Simulation summary

| compound | symmetry | case | method | computed electronic band gap [eV] |
|---|---|---|---|---|
| TiCr2Te5S | Cm, No. 8 | - | rVV10 | 0.00 |
| ScHf4Rh5 (101) | P4/mmm, No. 123 | 12.6 Å film | HSE06 | 0.00 |
| NiAlP | - | (110) slab, about 12 Å thick (on the ordered crystal's own axes), with Ga for the outermost Al | r2SCAN | 0.00 |
| PdAg3 | - | (100) slab, about 12 Å thick ({0001} on the underlying hexagonal axes), with Li for the outermost Ag | HSE06 | 0.00 |